First-principles data

compound	symmetry	case	method	mean in-plane tensile surface stress [N/m]
ZrPt3Al2(10-14) slab	P63/mmc	outermost layer Pt, subsurface Al and Pt	r2SCAN	1.8